Calculated properties

Task: estimate the SCAN+rVV10 result for Ca$_{7}$In$_{3}$O$_{2}$ [Cmmm, #65] (external pressure of 1 GPa).
Answer: density of states within about 0.4 eV of the Fermi level 0.307 states/eV per atom

Task: estimate the DFT (r2SCAN) result for Ru$_{5}$Rh [C2/m, #12].
Answer: density of states within about 0.4 eV of the Fermi level 0.858 states/eV per atom

Q: What does rev-vdW-DF2 give for Ta$_{2}$Sn$_{3}$Te$_{10}$ [P$\bar{3}$m1, #164] (biaxial ε$_{∥}$ = +1%, (0001) plane)?
A: The density of states within about 0.4 eV of the Fermi level is 0.648 states/eV per atom, the energy relative to the unstrained cell is 1.501 meV/atom and the mean in-plane stress, positive in tension is 0.617 GPa.

Q: What does BEEF-vdW give for CuNiAl$_{12}$ [R$\bar{3}$, #148]?
A: The density of states within about 0.4 eV of the Fermi level is 0.394 states/eV per atom.